Computed values

H_i in an a-Ta₂O₅ stack between TiN(001) electrodes with 5.2 O/nm² in excess, in the electrode, 3.3 Å from interface 1, 8.6×10¹³ cm⁻² by GGA-PBEsol (remark: one site in one model; not checked against measurements) → formation energy with EF at the electrode Fermi level, relative to H₂ molecules 2.08 eV